At the r2SCAN level, K2NpSbO6 (Fm-3m) shows a formation energy of -2.4 eV/atom.

At the r²SCAN+U level, CrScF5 (P21/c) shows a formation energy of -3.6 eV/atom.

At the r2SCAN level, Cd2CaKF8 (Pmmm) shows a formation energy of -2.8 eV/atom.

At the r2SCAN level, Al5IrSr (P4/mmm) shows a formation energy of -0.4 eV/atom.

According to r2SCAN, TcNa5O6 (C2/m) has a formation energy of -1.7 eV/atom.

According to r2SCAN, Ba2SeO5 (I4mm) has a formation energy of -2.1 eV/atom.

According to r²SCAN+rVV10, CsRb2Sb2Br9 (P-3m1) has a formation energy of -1.3 eV/atom.

At the r²SCAN+rVV10 level, BaMg5Bi4 (P-3m1) shows a formation energy of -0.5 eV/atom.

At the r²SCAN+U level, RbKPuF6 (P-31c) shows a formation energy of -3.5 eV/atom.

According to r²SCAN+rVV10, Ce2SiCl2 (R-3m) has a formation energy of -1.8 eV/atom.

According to r²SCAN+rVV10, Al2InBr8 (C2/m) has a formation energy of -1.1 eV/atom.

At the r²SCAN+U level, RuPdMnO6 (C2/c) shows a formation energy of -1.1 eV/atom.